First-principles data

| Formula | Symmetry | System | Theory | Remark | Result |
|---|---|---|---|---|---|
| TiWAl$_4$(010) slab | #38 | thickness t = 3.9 Å | PBE | - | near-Fermi-level density of states (DOS, window half-width ≈ 0.2 eV) 0.844 states/eV per atom |
| ZrSeTe | #156 | - | PBE | - | near-Fermi-level density of states (DOS, window half-width ≈ 0.2 eV) 0.249 states/eV per atom; mean carrier speed at the Fermi energy 4.216 10⁵ m/s |
| PtInGa(110) slab | #216 | thickness t = 6.6 Å | WC | doubtful | near-Fermi-level density of states (DOS, window half-width ≈ 0.2 eV) 0.628 states/eV per atom |
| TiSiGe | #22 | - | PW91 | - | near-Fermi-level density of states (DOS, window half-width ≈ 0.2 eV) 0.365 states/eV per atom |
| Zr$_2$Si(100) slab | #140 | thickness t = 9.8 Å | LDA | - | near-Fermi-level density of states (DOS, window half-width ≈ 0.2 eV) 0.790 states/eV per atom |
| NiSb2 | Pnnm | (010) surface, 9.4 Å film | PBEsol | - | near-Fermi-level density of states (DOS, window half-width ≈ 0.2 eV) 0.515 states/eV per atom |
| PtPdGeSi | #31 | - | PBE | - | near-Fermi-level density of states (DOS, window half-width ≈ 0.2 eV) 0.272 states/eV per atom |
| Hf$_4$PtCd | - | (100) thin film, film thickness ca. 12 Å, Miller indices {001} referred to the underlying tetragonal lattice | r2SCAN | - | near-Fermi-level density of states (DOS, window half-width ≈ 0.2 eV) 0.959 states/eV per atom |